Simulation summary

Compound	Space group	observed	Method	Remark	Enthalpy of formation [eV atom⁻¹]
Zn6S5Se	C222	-	AM05	-	-0.71
K3ScH5F	P1	-	r2SCAN+rVV10	-	-0.92
CoSbP	P2_1/c	-	DFT-HSE06	-	-0.29
Ni6Pd2Sn3Sb	Pmm2	-	DFT-PBEsol	-	-0.19
Nb3N2	R-3c	-	mBEEF	doubtful: it includes the strain energy of another functional's geometry	-1.03
Y5ScSiSe3S2	Cm	-	DFT-PBEsol	-	-1.81
MgHg3SeTe3	R3m	-	PET-OMAD-S (machine-learned potential)	-	-0.31
YScAlIn3Te6	C2	-	DFT-PBEsol	-	-0.66
HfTiCr6C4N4	P-1	-	r2SCAN+rVV10	doubtful: it includes the strain energy of another functional's geometry	-0.43
Ca4BiTe2Br	I4/mmm	-	DFT-HSE06	-	-1.65
La9Co2NiBi3	P-3m1	-	N12	doubtful: it includes the strain energy of another functional's geometry	-0.47
BeCdHg2Te4	I-4	-	DFT-PBEsol	-	-0.24
Y2Pd2Cu3	C2/m	-	DFT (LDA)	doubtful: it includes the strain energy of another functional's geometry	-0.47
Co3B	I-42m	-	PET-OMat-S (machine-learned potential)	-	-0.17
BaPdCl4	Pbcn	-	PET-OMat-S+D3(BJ) (machine-learned potential)	-	-1.78
SnSSe	C2/c	-	r2SCAN+rVV10	doubtful: it includes the strain energy of another functional's geometry	-0.52
CrPt12Pd3	P4/mmm	-	DFT-HSE06	doubtful	-0.14
Ga3B2NP4	R3m	-	DFT-PBEsol	-	-0.19
Rh4Co	R-3m	-	MACE-MPA-0 (machine-learned potential)	-	0.04
barium titanate	C222_1	BaTiO3 (P4mm): formation enthalpy -1659.8 kJ/mol (298 K)	optPBE-vdW	doubtful: it includes the strain energy of another functional's geometry	-3.38
Mo2VSe6	Cm	-	rVV10	-	-0.60
Sc4AlAs3Se3	Pmm2	-	PET-OMat-S (machine-learned potential)	-	-1.01
In2AsPS6	Imm2	-	DFT (LDA)	doubtful: it includes the strain energy of another functional's geometry	-0.16
Hf3MoRu2	P4/mmm	-	r2SCAN+SOC	doubtful: it includes the strain energy of another functional's geometry	-0.57
Ni2TeSe3	C2/m	-	DFT (LDA)	doubtful: it includes the strain energy of another functional's geometry	-0.24
Ca6Si2SO	C2/m	-	PBEsol+D3	-	-1.38
KAs	P2_12_12_1	formation enthalpy -102.9 kJ/mol, or -0.5332 eV/atom (298 K)	WC	doubtful: it includes the strain energy of another functional's geometry	-0.52
Ni5S7O	Cm	-	DFT-HSE06	doubtful: it includes the strain energy of another functional's geometry	-0.27
B2CV6	R-3	-	r2SCAN-L	-	-0.32
CaMg3Ti4O12	Pm	-	BEEF-vdW	-	-3.00
TaCl3Br	C2/m	-	r2SCAN+D3(BJ)	-	-1.51
Zr5FeZn4	P4/mmm	-	r2SCAN+rVV10	-	-0.28